{"compound": "ullmannite-type IrSbS", "method": "r2SCAN", "high-frequency dielectric constant ε∞ (r2SCAN)": 14.60}
{"compound": "orthorhombic Li₃BeO₅P", "space_group": "Pna2₁, orthorhombic", "method": "r2SCAN", "high-frequency dielectric constant ε∞ (r2SCAN)": 2.58}
{"compound": "cubic Ba₂LiNaF₆", "space_group": "Fm3̄m, cubic", "method": "r2SCAN", "high-frequency dielectric constant ε∞ (r2SCAN)": 2.45}
{"compound": "tetragonal BiNa₆H₂Br", "space_group": "P4/mmm, tetragonal", "method": "r2SCAN", "high-frequency dielectric constant ε∞ (r2SCAN)": 5.27}
{"compound": "tetragonal BeLiPO₄", "space_group": "I4̄, tetragonal", "method": "r2SCAN", "high-frequency dielectric constant ε∞ (r2SCAN)": 2.52}
{"compound": "tetragonal K₃RbO₂", "space_group": "P4₂/mcm, tetragonal", "method": "r2SCAN", "high-frequency dielectric constant ε∞ (r2SCAN)": 3.02}
{"compound": "monoclinic Hg₄AgO₄F", "space_group": "C2/c, monoclinic", "method": "r2SCAN", "high-frequency dielectric constant ε∞ (r2SCAN)": 5.64}
{"compound": "rhombohedral SrMgC₂O₆", "space_group": "R3̄c, rhombohedral", "method": "r2SCAN", "high-frequency dielectric constant ε∞ (r2SCAN)": 2.62}